First-principles data

1. In₃Ga₃AsSb₅ (space group P3m1), neutral In vacancy (site 1 of 3), periodic cell with 36 atoms: GAM (remark: doubtful: the moment doesn't fit the electron count, so bands are partly filled on this k-mesh) net spin moment of the cell 0.836 μB, largest spin moment on one atom 0.148 μB
2. La-Sc-Al compound LaSc₂Al₃ (space group P4/mmm), (110) face, 4.9 Å thick film: r2SCAN+SOC surface energy 1.1 J/m2
3. Sc2SbSe (space group P-6m2), (11-20) surface, 3.9 Å film: LDA (remark: doubtful: it includes the strain energy of another functional's geometry) surface energy 0.8 J/m2
4. sodium lanthanum selenide (NaLaSe₂) (space group R-3m), (11-20) face, 13.0 Å thick film: HSE ionization energy 5.1 eV
5. Nb-Re-Mo compound Nb₄ReMo (space group P2/m): GGA-PBEsol density of states within about 0.4 eV of the Fermi level 0.625 states/eV per atom
6. Bi₂AsTe (space group R-3m), neutral As antisite on the Bi site, periodic cell with 32 atoms: r²SCAN (remark: doubtful: the cell, or its vacuum, may be too small for this result) largest shift of a host atom 0.573 Å
7. Hf3ZrC2S2 (space group P3m1), neutral Hf vacancy (site 2 of 3), 32-atom cell: r²SCAN density of states within about 0.4 eV of the Fermi level 0.221 states/eV per atom
8. Ca-Ga-Al compound Ca₂GaAl₂ (space group C2/m), neutral Ga antisite on the Al site (9-fold site), 30-site supercell, all Δμ = 0 relative to the elemental phases: SevenNet-0 (machine-learned potential) defect formation energy -0.5 eV
9. Fe-Pd-Ni compound Fe₂PdNi₆ (space group C2/m), (001) face, 21.4 Å thick film: HSE (remark: doubtful: it includes the strain energy of another functional's geometry) surface energy 2.3 J/m2
10. BaSiTe₃ (010) (space group P-1), 7.7 Å thick film: vdW-DF2 ionization energy 5.4 eV
11. Ti2AgAu3Ga2 (space group P4mm): TM density of states within about 0.4 eV of the Fermi level 0.612 states/eV per atom, spin polarisation near the Fermi level 6.50 %, largest spin moment on one atom 0.681 μB
12. V-Ru-Fe compound V₅Ru₂Fe (space group I4/mmm): HISS density of states within about 0.2 eV of the Fermi level 0.406 states/eV per atom
13. Ga₂B₅N₆As (space group Cm), neutral B vacancy (site 3 of 5), 42-site supercell, all Δμ = 0 relative to the elemental phases: r²SCAN defect formation energy 2.7 eV
14. Ge₄HfSnO₈ (space group P2/m): HSE lattice constant a 7.356 Å, lattice constant b 3.121 Å, lattice constant c 9.030 Å
15. yttrium platinum aluminum germanide (Y₃PtAl₃Ge₂) (space group P-62m), (10-10) face, 12.0 Å thick film: HSE density of states within about 0.2 eV of the Fermi level 0.161 states/eV per atom
16. Cd₃S₂Te (11-20) (space group P3m1), 10.7 Å thick film: HSE electron affinity 4.0 eV
17. Au3AgZn4 (space group R-3m), (11-20) surface, 4.4 Å film: optPBE-vdW density of states within about 0.2 eV of the Fermi level 0.360 states/eV per atom
18. cubic spinel CuRh₂O₄, Se-on-O substitution, 1 of 16 replaced: r²SCAN lattice constant a 8.617 Å, mean distance from the doped site to its 4 nearest neighbours 2.309 Å, change in volume per atom 3.925 %
19. scheelite-type BaMoO₄ (space group I4₁/a), Co-on-Mo substitution, 1 of 4 replaced: r²SCAN computed gap between filled and empty levels 0.687 eV
20. HfGe2 (space group Cmcm), (100) surface, 9.5 Å film: HSE computed band gap 0.0 eV; vs lab value: bulk HfGe2 (Cmcm): band gap = 0 eV (a metal, no gap)
21. calcium rhodium nitride (CaRhN) (space group P4/mmm), (110) face, 7.5 Å thick film: GGA-PBEsol computed band gap 0.0 eV
22. Au4GeBi2 (space group P21/m): GGA-PBEsol lattice constant a 6.718 Å, lattice constant b 6.150 Å, lattice constant c 7.608 Å, density 13.81 g/cm³, mean distance to the nearest neighbour 2.639 Å, β of the conventional cell 102.0 °
23. titanium selenide (Ti₂Se) (space group C2/m), (110) face, 9.8 Å thick film: GGA-PBEsol density of states within about 0.2 eV of the Fermi level 1.022 states/eV per atom
24. ordered Ta₅Ge₂.₅Si₀.₅ (space group I422), Ga-on-Ge substitution (9-fold site), doped with 20% gallium: r2SCAN+rVV10 density of states within about 0.4 eV of the Fermi level 0.281 states/eV per atom